Calculated properties

1. baddeleyite-type hafnium(IV) oxide, Mn substitutional on Hf, charge -1, spin 2, about C1 symmetry, nucleus: Mn with 6 O at 1.88 to 2.26 Å, part of the defect and with the most spin: PBEsol on HSE06 geometries (remark: not checked against measurements) nuclear quadrupole coupling constant of ⁵⁵Mn -48.0 MHz